adsorbed cyclopentadiene (C5H6) on Ni(111) | rev-vdW-DF2 | smallest bond length between C of the adsorbate and Ni of the surface: 1.99 Å | longest intra-adsorbate C-C bond length: 1.53 Å